{"compound": "Au3RuSc4", "space_group": "No. 123", "method": "r2SCAN", "ρλ along the worst axis [×10⁻¹⁶ Ω m²]": 14.1}
{"compound": "PtPd2Cr", "space_group": "No. 123", "method": "r2SCAN", "ρλ along the worst axis [×10⁻¹⁶ Ω m²]": 7.77}
{"compound": "Au5Pd2Li", "space_group": "No. 139", "method": "r2SCAN", "ρλ along the worst axis [×10⁻¹⁶ Ω m²]": 13.3}
{"compound": "CuPt9Ti2", "space_group": "No. 123", "method": "r2SCAN", "ρλ along the worst axis [×10⁻¹⁶ Ω m²]": 14.7}
{"compound": "Sn3AlNi12", "space_group": "No. 123", "method": "r2SCAN", "ρλ along the worst axis [×10⁻¹⁶ Ω m²]": 50.8, "transport spin polarization [%]": 25}
{"compound": "Rh2SiAs", "space_group": "No. 26", "method": "r2SCAN", "ρλ along the worst axis [×10⁻¹⁶ Ω m²]": 47.9}
{"compound": "Al6AgLa2Si4", "space_group": "No. 166", "method": "r2SCAN", "ρλ along the worst axis [×10⁻¹⁶ Ω m²]": 109}
{"compound": "Zn2Pt2ZrSc", "space_group": "No. 164", "method": "r2SCAN", "ρλ along the worst axis [×10⁻¹⁶ Ω m²]": 12.9}
{"compound": "CrNi9In2", "space_group": "P4/mmm", "method": "r2SCAN", "ρλ along the worst axis [×10⁻¹⁶ Ω m²]": 27.5, "transport spin polarization [%]": -28}
{"compound": "SnGa8Zn6", "space_group": "No. 148", "method": "r2SCAN", "ρλ along the worst axis [×10⁻¹⁶ Ω m²]": 16.8}
{"compound": "BiAu2BaSb", "space_group": "No. 129", "method": "r2SCAN+rVV10", "ρλ along the worst axis [×10⁻¹⁶ Ω m²]": 53.8}
{"compound": "Al2Zr5Sb", "space_group": "No. 140", "method": "r2SCAN", "ρλ along the worst axis [×10⁻¹⁶ Ω m²]": 25.6}
{"compound": "Cu2LaBaAs2", "space_group": "No. 164", "method": "r2SCAN", "ρλ along the worst axis [×10⁻¹⁶ Ω m²]": 212}
{"compound": "Ga4Cu3IrCa2", "space_group": "No. 115", "method": "r2SCAN", "ρλ along the worst axis [×10⁻¹⁶ Ω m²]": 48.6}
{"compound": "IrRh3Y2Ge4", "space_group": "No. 115", "method": "r2SCAN", "ρλ along the worst axis [×10⁻¹⁶ Ω m²]": 20.9}
{"compound": "AuZr2", "space_group": "No. 12", "method": "r2SCAN", "ρλ along the worst axis [×10⁻¹⁶ Ω m²]": 24.6}